Q: What does DD-PBE0 give for H_O in a-InSnO (In:Sn = 1:1) (remark: a learned potential made the glass; not checked against measurements)?
A: The standard deviation over sites of the lowest single-hop barrier, charge +1, from H on metal to a hydroxyl is 0.19 eV.

Q: What does rev-vdW-DF2//r2SCAN+rVV10 give for O2 adsorbed on bare GaP(110) (coverage 0.80 per nm², reacted: split into 2 × O (on Ga and P), 1 O-O bond opened) (remark: the same calculation in r2SCAN+rVV10 missed its lab check; other products may be lower)?
A: The adsorption energy with surface reaction, referenced to the gas-phase molecule (exothermic negative) is -4.62 eV.

Task: estimate the r2SCAN on HSE06 geometries result for vanadium on the aluminum site in wurtzite AlN (charge 0, spin 1, about C3v symmetry, nucleus: N with 3 Al at 1.88 Å and 1 V at 2.01 Å, 2.01 Å from the atom with the most spin) (remark: in a test radical the isotropic part was over 25% off the all-electron value).
Answer: ¹⁴N Fermi contact hyperfine constant -1.75 MHz and ¹⁴N anisotropic hyperfine constant b (A∥ = a + 2b) -0.43 MHz

Q: What does r2SCAN give for Ag impurity at the Σ5 (310)[001] symmetric tilt grain boundary in face-centered cubic Ir (substitutional at the most compressed Ir site, one solute per 0.94 nm²) (remark: this method missed its lab check)?
A: The segregation energy relative to a substitutional site in bulk Ir (negative = favorable segregation) is 0.14 eV.

Task: estimate the LAK on r2SCAN geometries result for GaAlAs2 in the P-4m2 structure with 6.25% substitution of Ga by Si (6.8×10²⁰ cm⁻³) (ordered alloy, neutral dopants in a periodic supercell, undoped r2SCAN lattice parameters, without SOC) (remark: the same calculation in HSE06 missed its lab check; the sampled k-points may miss some valleys).
Answer: Fermi level position above the VBM 2.137 eV, doping-induced increase in optical bandgap 0.189 eV, electron optical effective mass 0.355 mₑ and Drude plasma frequency 1.63 eV

Task: estimate the PBEsol result for the band of the Hf-O stretch of O bonded to Hf and Mo (mixed with the Mo-Cl stretch of Cl bonded to Mo; one mode per cell) at the reacting site after the step MoCl5 → MoCl4* + Cl* on bare m-HfO2(-111) (computational cell 1.3 nm² in area) (remark: not checked against measurements; the product may have lower forms).
Answer: integrated IR absorption intensity per cell, polarised along the surface normal 2.5 km/mol

Task: estimate the r2SCAN+rVV10 result for the band of the Ga-O stretch of OH bonded to Ga (one mode per cell) at the reacting site before the step O-H* + O-SiH2(NHtBu)* → (O)2SiH2* + tBuNH2 (earlier: SiH2(NHtBu)2 binds at O-H and loses NHtBu as tBuNH2) on amorphous InGaZnO4 with 6.9 OH per nm² (1.2 nm² cell) (remark: not checked against measurements; one small patch, and a learned potential made the glass).
Answer: integrated IR absorption intensity per cell, polarised along the surface normal 3.6 km/mol

Task: estimate the LAK on r2SCAN geometries result for an O atom (bonded to 1 In and 2 Ga; 2.79 Å from the defect) at an O vacancy (charge +2; the missing O was bonded to 3 Ga; nearest metals Ga at 2.2 Å, Ga at 2.6 Å, Ga at 2.9 Å, Ga at 3.1 Å and Ga at 3.1 Å) in amorphous indium-gallium oxide (1:5 In:Ga) (remark: such values missed their lab check; a learned potential made the glass).
Answer: NQCC C_Q for ¹⁷O 5.39 MHz

Task: estimate the LAK with a full core hole on r2SCAN geometries result for an O atom (neighbours Ga at 1.82 Å (which has 4 O), Ga at 1.88 Å (4 O), Zn at 2.03 Å (5 O); 3.13 Å from the defect) at an O vacancy (charge 0; the missing O was bonded to 2 Ga and 1 Zn; nearest metals Ga at 1.6 Å, Ga at 1.9 Å, Zn at 2.6 Å, Ga at 3.0 Å and Ga at 3.1 Å) in amorphous In-Ga-Zn-O (In:Ga:Zn = 1:2:1) (smeared by 1 eV, energy axis anchored to the peak position measured for ZnO) (remark: such values missed their lab check; a learned potential made the glass).
Answer: oxygen K-edge photoabsorption onset (defined by σ reaching 0.25 Mb) 532.30 eV, absorption-weighted mean photon energy ⟨E⟩ at the O K edge from 528 to 548 eV 538.66 eV, 1st peak energy in O K-XANES (of 2 peaks) 534.0 eV and energy of the 2nd of 2 maxima in the oxygen K-edge X-ray absorption spectrum 537.8 eV

Task: estimate the HSE06 result for Ge on Ga's site with added H near the interface of SiO2 on the polar faces of GaN (3.2 Å inside GaN from interface 1, SiO2/GaN on the (0001) Ga face) (remark: one site in one model; one charge is only metastable; this method missed its lab check).
Answer: +1/0 trap level above the GaN valence band edge 3.25 eV

Q: What does r2SCAN give for a Ga atom (bonded to 5 O; 3.21 Å from the defect) at an O vacancy holding two H (charge +2; as one H on metal and a hydroxyl; the missing O was bonded to 1 In, 1 Ga and 1 Zn; nearest metals Ga at 2.1 Å, Zn at 2.2 Å, In at 2.7 Å, Ga at 2.8 Å and Zn at 3.1 Å) in amorphous In-Ga-Zn-O (In:Ga:Zn = 1:4:1) (remark: not checked against measurements; a learned potential made the glass; without the cell's charged background, about 0.2 eV higher per unit of positive charge; with the core hole its sign may differ)?
A: The initial-state Ga 1s core-level binding energy shift relative to the Ga average in the defect-free film is 0.03 eV and the initial-state Ga 1s core-level binding energy shift relative to the same atom in the defect-free structure is 0.11 eV.

Q: What does r2SCAN+rVV10 give for the band of the Si-H stretch of SiH3 bonded to Si (one mode per cell) at the reacting site before the step SiH3* → SiH* + H2(g) (at two bonded surface atoms (Si-SiH3 and Si-H)) on Si(110) with adsorbed H covering the rest of the surface (computational cell 1.3 nm² in area) (remark: not checked against measurements)?
A: The integrated IR absorption intensity per cell, polarised along the surface normal is 0.2 km/mol.

Task: estimate the HSE06 result for an O vacancy with added H near the interface of amorphous Al2O3 on β-Ga2O3(-201) (1.4 Å into the amorphous Al2O3 from interface 1) (remark: one site in one model; a lower structure may be missing; the passivant doesn't stay bonded at the defect; its depth differs with its charge; not checked against measurements).
Answer: binding energy (positive if bound) relative to interstitial H 5.3 Å into the amorphous Al2O3 (Fermi level at the VBM of β-Ga2O3) -0.17 eV and binding energy (positive if bound) relative to interstitial H 5.3 Å into the amorphous Al2O3 (Fermi level at mid-gap of β-Ga2O3) -0.17 eV

Q: What does HSE06 on r2SCAN+rVV10 geometries give for polar orthorhombic (Pca21) Hf0.5Zr0.5O2 with Ca on 3.12% of the cation sites and Ta on 6.25% of the cation sites (stress-free, one quasi-random Zr15Hf14Ta2CaO64 cell, uniform polarization reversal with the polar and spacer layers swapping roles) (remark: another path to the same state is lower)?
A: The theoretical E_gap (at the transition state) is 5.80 eV.

Q: What does harmonic transition-state theory on optB88-vdW//rev-vdW-DF2 give for SiH2Cl2* dissociation to SiHCl2* + H* on the (100) face of Ni-terminated δ-Ni2Si, axes chosen so that b < a < c, carrying 13.4 Si per nm² (slab area 1.05 × 10⁻¹⁴ cm² per cell) (remark: the same calculation in rev-vdW-DF2 missed its lab check on clean surfaces' barriers; the surface itself rearranges)?
A: The base-10 logarithm of the forward reaction rate constant in s⁻¹ at 200 °C is 5.4, the base-10 logarithm of the forward reaction rate constant in s⁻¹ at 300 °C is 6.6, the base-10 logarithm of the forward reaction rate constant in s⁻¹ at 400 °C is 7.4, the log10 k_b (s⁻¹ per site, unit coverages) at 300 °C is -3.4 and the log10 of the reactive sticking coefficient at 300 °C is -4.9.

Task: estimate the HSE06 result for an N dangling bond (backed by two Ga and one Al) near the interface of Si3N4 on the polar faces of Al0.25Ga0.75N (0.9 Å into the Al0.25Ga0.75N from interface 2, the N face, (000-1), of Al0.25Ga0.75N against Si3N4, total charge 0, reaction: N-H + H′2 → N-H′ + HH′) (remark: one path at one site in one model; not checked against measurements).
Answer: relative energy of the initial configuration (zero: neutral passivated defect alone + gaseous H2) 0.21 eV, saddle-point energy measured from the neutral passivated site and a gas-phase H2 molecule at infinite separation 2.31 eV and final-state energy minus the summed energies of the separate neutral passivated site and gas-phase H2 molecule 0.21 eV

Q: What does r2SCAN+rVV10 give for the band of the twist of CH2 bonded to C and S (mixed with the rock of CH3 bonded to C; one mode per cell) at the reacting site after the step EtSH → SEt* + H* (EtSH dissociates at a bond to H) on pristine Mo(110) slab (computational cell 1.1 nm² in area) (remark: not checked against measurements; the product may have lower forms)?
A: The integrated IR absorption intensity per cell, polarised along the surface normal is 0.3 km/mol.

Task: estimate the HSE06 result for the arsenic vacancy near the interface between Al2O3 and Ga-terminated GaAs(001) (d = 1.7 Å into GaAs, measured from interface 1 (Al2O3 on the upper, cation-terminated (001) face of GaAs)) (remark: one site in one model; the defect moves or rebonds away from this site; includes a wider rearrangement of the stack; a lower state of another sort isn't counted; this method missed its lab check).
Answer: +1/-1 trap level above the GaAs valence band edge 0.91 eV

Q: What does transition-state theory with Eckart tunneling on r2SCAN-D4//ωB97X-D3(BJ) give for the gas-phase reaction Ir(Me-amd)(CO)2 + HCOOH → Ir(HCOO)(CO)2 + HMe-amd (HMe-amd: N,N'-dimethylacetamidine, Me-amd: N,N'-dimethylacetamidinate) (remark: the same calculation in ωB97M-V missed its lab check on rates)?
A: The log10 k_HPL at 100 °C (k in cm³/molecule/s) is -18.1, the log10 k_HPL at 200 °C (k in cm³/molecule/s) is -17.6, the log10 k_HPL at 300 °C (k in cm³/molecule/s) is -17.2 and the log10 k_HPL at 400 °C (k in cm³/molecule/s) is -16.9.

Task: estimate the r2SCAN+rVV10 result for a wurtzite Zn0.67Mg0.33O(0001) capacitor with Ru(0001) electrodes under short-circuit boundary conditions (8 cation planes thick, ordered alloy with zigzag chains of the rarer cation, hcp Ru strained to fit the film, abrupt single-domain model, planes counted from the interface that the polarization points away from) (remark: not checked against measurements).
Answer: polar cation–anion offset (out of plane, cation plane no. 1) 0.61 angstrom, polar cation–anion offset (out of plane, cation plane no. 2) 0.63 angstrom, polar cation–anion offset (out of plane, cation plane no. 3) 0.63 angstrom, polar cation–anion offset (out of plane, cation plane no. 4) 0.63 angstrom, polar cation–anion offset (out of plane, cation plane no. 5) 0.63 angstrom and polar cation–anion offset (out of plane, cation plane no. 6) 0.63 angstrom

Task: estimate the TASK on r2SCAN+rVV10 geometries result for a ferroelectric o-phase (Pca21) Hf0.5Zr0.5O2 (001) layer between two grounded Ta-terminated TaN (111) contacts (8 cation planes thick, ordered alloy, rock-salt TaN strained to fit the film, abrupt single-domain model, polarization counted from cubic fluorite, with 1/2 O added and 1/2 H added for each outermost cation at its top interface, at the top electrode) (remark: the same calculation in r2SCAN+rVV10 missed its lab check; an electrode reconstructed; includes any change in the interface's bonding).
Answer: electron barrier change ΔΦ_n upon polarization switching (away from the electrode minus toward it) -1.18 eV

Q: What does RPBE-D3//r2SCAN+rVV10 give for W(CO)6 adsorbed on hydroxylated wurtzite ZnO(0001) with 5.6 bridging OH per nm² (coverage 0.92 × 10¹⁴ cm⁻², molecular state) (remark: not checked against measurements; the slab has an unscreened polarization field; a bond of the surface opens)?
A: The energy of adsorption, negative when adsorption is favorable is -1.18 eV.

Q: What does r2SCAN give for Sc transport along the (10-12)/[1-210] symmetric tilt grain boundary in hexagonal close-packed Ru (remark: this method missed its lab check)?
A: The Sc_Ru–V_Ru pair migration barrier along [1-210] is 2.46 eV and the Sc_Ru–V_Ru pair migration barrier along [10-1-1] is 3.28 eV.

Task: estimate the r2SCAN+rVV10 result for a 3-atom Nb cluster on bare TaC(100) (lowest form found, unreacted with the surface) (remark: this method missed its lab check).
Answer: energy released per atom when isolated adatoms aggregate into the cluster (positive if exothermic) 1.03 eV, detachment energy of one atom to an isolated adatom 1.24 eV, E_form per atom (vs. bulk metal) 1.40 eV and cluster binding energy per atom with respect to atoms in vacuum (> 0 if bound) 5.36 eV

Q: What does optB88-vdW on rev-vdW-DF2 geometries give for an ordered monolayer of the thiol C8H18S (R-SH → RS* + ½ H2, R = octyl) on bare NiAl(110) (4.33 molecules per nm², 1 per cell) (remark: this kind of calculation missed its lab check; such changes were mostly too negative; noisy by about 0.05 eV)?
A: The WF shift vs. uncoated substrate is -1.27 eV.

Q: What does r2SCAN+rVV10 give for a C atom (in a molecule with no bond to the surface; bonded to 3 H and C) of intact adsorbed Pt(MeCp)Me3 on hydroxylated α-Al2O3(0001) surface with 15.3 bridging OH groups per nm² (areal coverage of 0.73 per square nanometer)?
A: The distance from C to its nearest bonded H neighbour is 1.09 angstrom, the d_max(C–H) is 1.10 angstrom, the length of the C–C bond is 1.49 angstrom and the z coordinate relative to the highest non-hydrogen atom of the slab without adsorbate is 3.2 angstrom.

Q: What does HSE06 on r2SCAN geometries give for an O atom (bonded to 2 Ga and 1 Zn; 2.65 Å from the defect) at an O vacancy with one H 3.7 Å away (charge -1; as H on metal; the missing O was bonded to 1 Ga and 3 Zn; the metals nearest to the vacant site are Ga at 1.3 Å, Ga at 1.7 Å, Zn at 2.3 Å, Zn at 3.3 Å and Zn at 3.4 Å) in amorphous In-Ga-Zn oxide (In:Ga:Zn = 1:3:6) (remark: such values missed their lab check; a learned potential made the glass; metals trap two of the electrons, and in HSE06 such forms are almost never as stable as charge +1)?
A: The NQCC C_Q for ¹⁷O is 4.33 MHz.

Q: What does r2SCAN ΔSCF on r2SCAN+rVV10 geometries give for a Cl atom (bonded to Si of the surface) of reacted SiCl4 (split into Cl3Si (on Ge) and Cl (on Si)) on p(2×2) asymmetric-dimer phase of clean Si0.5Ge0.5(100) (areal coverage of 0.82 per square nanometer) (remark: its lab check passed, but had no case like this; one random arrangement of the alloy; other products may be lower)?
A: The Cl 2p3/2 binding energy (referenced to the vacuum level of the adsorbate-free surface, calibrated to one measured line) is 203.88 eV.

Task: estimate the HSE06 result for manganese on the titanium site (MnTi) in tetragonal SrTiO3 (charge -1, spin 2, about C1 symmetry, nucleus: O with 1 Ti at 1.83 Å, 1 Mn at 2.09 Å and 4 Sr at 2.65 to 2.82 Å, 2.09 Å from the atom with the most spin, mean of 2 alike) (remark: some of the distortion may be the host's own).
Answer: oxygen-17 hyperfine interaction tensor eigenvalue closest to zero -14.4 MHz, ¹⁷O HFC principal value A_ii (second largest in magnitude) -14.5 MHz, ¹⁷O A-tensor eigenvalue of largest magnitude -19.9 MHz and A_iso^core(¹⁷O) 1.45 MHz

Task: estimate the TASK result for a regular Si-Si bond with added 2 Cl near the interface of SiO2 on Si(001) (model 2) (1.9 Å into the Si from interface 1) (remark: one site in one model; shallow levels aren't counted; the defect moves or rebonds away from this site; its depth differs with its charge).
Answer: charge state of lowest formation energy with E_F at the silicon valence band edge 0.00 e and charge state of lowest formation energy at the Si conduction band minimum -1 e

Q: What does PW6B95-D3(BJ)//ωB97X-D3(BJ) give for the gas-phase reaction Sn(CH3O)3(CH3) + CH3OH → Sn(CH3O)4 + CH4?
A: The ΔH_rxn at 298 K is -21.5 kJ/mol.

Q: What does HSE06 give for a substitutional sodium impurity (NaC) in cubic C [Fd-3m, #227] (spin magnetic moments of 2 and 3 μB in charge states +1 and 0, respectively, metastable in charge state +1) (remark: may be a broken-symmetry spin state; such energies were too low in their lab check)?
A: The vertical PL energy, conduction band electron captured by the defect at q = +1 is 3.80 eV, the vertical absorption energy for exciting an electron from the defect at charge 0 to the conduction band is 3.92 eV, the vertical luminescence energy for valence-band hole capture, initial defect charge 0 is 1.38 eV and the E_opt (vertical), hole photoionization to the valence band from charge +1 is 1.49 eV.